Calculated properties

TiVGe4 (F222) (-1.6% biaxial strain in the (001) plane) was studied in LDA (remark: doubtful), where its strain energy per atom equals 5.645 meV/atom.